compound & system & method & remark & ¹⁷O QCC (C_Q) [MHz] \\
\hline
amorphous-phase InGaZnO$_4$ & O atom (bonded to 1 In and 2 Ga; 3.03 Å from the defect) at an O vacancy holding one H (charge +1; as H on metal; the missing O was bonded to 3 In and 1 Ga; nearest metals In at 1.9 Å, In at 2.1 Å, Ga at 2.4 Å, In at 2.4 Å and Ga at 3.3 Å) & LAK on r2SCAN geometries & such values missed their lab check; a learned potential made the glass; includes a lasting rearrangement of the glass; the sign means little, as η is near 1 & 4.35 \\